Computed values

PBEsol run on LaYNb2O8 in C2, +4.5% biaxial strain in the (010) plane, other dimensions held finished: calculated band gap = 3.56 eV